otherwise hydrogen-covered silicon (110) face, band of the Si-H stretch of SiH bonded to three Si (one mode per cell) at the reacting site before the step SbH3(g) → SbH2* + H* (at two bonded surface atoms (bare Si and bare Si)), slab model with a cell area of 1.3 nm²
functional: r2SCAN+rVV10
harmonic normal-mode frequency: 2157 cm⁻¹
Morse estimate of the anharmonic vibrational wave number: 2077 cm⁻¹
harmonic wavenumber after deuteration (H → D): 1551 cm⁻¹